At the DFT-HSE06 level, W2SeO5 (I4/mmm, #139) (remark: doubtful: the cell and its end members may not have kept one structure) shows an enthalpy of mixing ΔH_mix from the Pm-3m end members WO3 and WSe3 of 180.1 meV atom⁻¹.